According to PBEsol, IrCoSi2 in P21 (remark: doubtful) has a modulus of rigidity (Hill average) of 94.03 GPa, a Hill-averaged Young's modulus of 251.7 GPa, a polycrystalline Poisson's ratio ν (Hill average) of 0.338, a longitudinal sound velocity v_l (polycrystalline) of 6.017 km s⁻¹, an aggregate shear-wave velocity V_S of 2.974 km s⁻¹ and a Debye temperature Θ_D from the average sound velocity of 434.1 K.

At the PBE+D3(BJ) level, a sheet of InTe in R3m (layer count 3) shows a mean distance to the closest neighbouring atom of 2.825 angstrom, a thickness excluding van der Waals radii of 22.96 angstrom and a mean layer spacing of 8.682 angstrom.